With MACE-MPA-0 (machine-learned potential), we obtain for LiZnAs (F-43m) (on the lattice of LiZnP) a compression modulus of 88 GPa.

Calculations on Ag3Au3Sn2 (Pm) with MACE-MPA-0 (machine-learned potential) yield a compression modulus of 75 GPa.